First-principles data

With r²SCAN+rVV10, we obtain for a tin substitutional on mercury in cinnabar-type mercury selenide (substituted fraction x = 1/12) a c lattice constant of 9.955 Å, an average distance from the dopant site to its 2 nearest neighbors of 2.869 Å and a relative change in mean atomic volume of -0.538 %.